PET-OMAD-S (machine-learned potential) gives the Zr2HfN3(1 1 0) surface (I4/mmm) (4.5 Å slab) a surface energy of 1.46 J/m2.
GGA-PBEsol predicts that the N_O defect (next to 1 Cu) in AlScCu2O4 (P-3m1) (on 1 of 16 sublattice sites) has a calculated widest gap near the Fermi level of 1.788 eV and a calculated gap between filled and empty levels of 0.000 eV.
HSE06@PBE gives a nanosheet of GeBiSbTe4 an ionization energy of 5.32 eV.
GGA-PBEsol gives the ZnMg5O6(1 0 0) surface (C2/m) (19.0 Å slab) an ionization energy of 4.97 eV.
GGA-PBEsol gives the B_i[0] defect in CsSi (Cmcm) (36-site supercell) (remark: doubtful) a density of states within about 0.4 eV of the Fermi level of 0.450 states/eV per atom.
r2SCAN+D3(BJ) predicts that the Bi_W defect (site 3 of 4) in W4Se7Te (Pm) (dopant: Bi, 25%) (remark: doubtful) has a net spin moment of the cell of 0.414 μB and a largest spin moment on one atom of 0.273 μB.
GGA-PBE predicts that the cubic HgTe(1 1 0) surface (F-43m) (13.8 Å slab) has an ionization energy of 4.81 eV. Experiment gives HgTe (F-43m) an ionisation energy of 5.5 eV (photoelectric threshold).
GGA-PBE gives Fe (I4/mmm) a density of states within about 0.4 eV of the Fermi level of 1.276 states/eV per atom and a largest spin moment on one atom of 1.585 μB. In the lab, Fe (γ, Fm-3m) shows an ordered moment of 0.7 μB (for Fe, neutron diffraction).